r2SCAN + spin-orbit coupling gives Cu6TeSe2 (C2/c, No. 15) a magnitude of the valence-band spin splitting of 0.00 meV, a valence-band spin-splitting constant of 0.00 eV Å, a spin splitting of the conduction band of 0.00 meV and a coefficient α of the linear-in-k spin splitting in the conduction band of 0.00 eV Å. r2SCAN+U shifted to the HSE06 gap gives GaMoO4 (I41md) an index of refraction at 589 nm for light polarized perpendicular to the c-axis of 2.63 and a nc(589 nm) of 2.55. r2SCAN meta-GGA gives Rh3RuLa2Ge4 (P-4m2, No. 115) an average Bader volume per La atom of 21.2 Å3, an average Bader volume per Ru atom of 18.7 Å3, an average Bader volume per Rh atom of 18.9 Å3 and an average Bader volume per Ge atom of 17.3 Å3. HSE06 hybrid DFT gives MnDyCsS3 (Cmcm, No. 63) (remark: 4f levels left out) a calculated VBM–CBM gap of 3.1 eV. GW (G₀W₀@r2SCAN) gives KNH2 (potassamide) (P21/m, No. 11) a calculated smallest direct gap of 5.13 eV, a quasiparticle renormalization factor Z at the VBM of 0.78 and a quasiparticle renormalization factor Z at the CBM of 0.85. r2SCAN meta-GGA gives RhNi3Ge2 (Pmc21, No. 26) an occupation n_4p per Ge atom of 3.0 and an occupied Ge 4p band center relative to the Fermi level of -4.58 eV. r2SCAN meta-GGA gives AlIr5Sc4 (P4/mmm, No. 123) an average Sc Bader charge of 1.63 e, an average Ir Bader charge of -1.73 e and an average Al Bader charge of 2.13 e. r2SCAN+rVV10 predicts that Ca2Zr2BiSb (P4mm) has a N(EF) of 0.27 per eV per atom.